We ran DFT-r2SCAN on SrCaZnP2 in Cmc21 and found that its pressure derivative of the band gap is -32.1 meV/GPa, its calculated ∂E_g/∂(ln V) is 1.69 eV and its incompressibility K is 52.7 GPa.

We ran r2SCAN+rVV10 on LiTlPbCl6 in P-31c, trigonal and found that its ΔE(VB1–VB2) is 0.34 eV.

We ran DFT-r2SCAN on YAu3Ga in Pnma, orthorhombic and found that its Y 4d partial density of states at the Fermi level per eV per Y atom is 0.68, its Au 5d partial density of states at the Fermi level per eV per Au atom is 0.078, its Ga 4s partial density of states at the Fermi level per eV per Ga atom is 0.057 and its Ga 4p partial density of states at the Fermi level per eV per Ga atom is 0.46.

We ran r2SCAN+rVV10 on C13H9ClN2O4 in P-1, triclinic and found that its average atomic basin volume of carbon from Bader analysis is 9.1 Å^3, its average atomic basin volume of hydrogen from Bader analysis is 5.0 Å^3, its average atomic basin volume of oxygen from Bader analysis is 16.5 Å^3, its average atomic basin volume of nitrogen from Bader analysis is 13.3 Å^3 and its average atomic basin volume of chlorine from Bader analysis is 28.3 Å^3.

When Ba3Zn2Al4 in C2/m is calculated with DFT-r2SCAN, the elastic constant C11 is 60.0 GPa, the elastic constant C12 is 21.1 GPa, the elastic constant C13 is 23.1 GPa, the elastic constant C22 is 82.1 GPa, the elastic constant C23 is 10.9 GPa and the elastic constant C33 is 70.4 GPa.

When Cs2RbCa2Cl7 in I4/mmm is calculated with r2SCAN+rVV10, the calculated bandgap is 5.73 eV.

We ran DFT-r2SCAN on Pt4Au5 in I4/mmm, tetragonal and found that its volume-specific absorption cross-section σ_abs/V of a small sphere in H₂O (400–700 nm) is 18 μm²/μm³ and its volume-specific absorption cross-section σ_abs/V of a small sphere in H₂O (700–1350 nm) is 3.9 μm²/μm³.

We ran r2SCAN+rVV10 on CaReBr6 in R-3, rhombohedral and found that its n-type DOS effective mass is 4.9 m₀, its 300 K effective density of conduction-band states N_C is 2.7e+20 per cm³, its separation between the lowest conduction band and the next one of the same spin is 0.01 eV, its hole effective mass m_h* is 3.4 m₀, its hole DOS mass m_dh is 4.0 m₀ and its effective density of states in the valence band at room temperature is 2e+20 per cm³.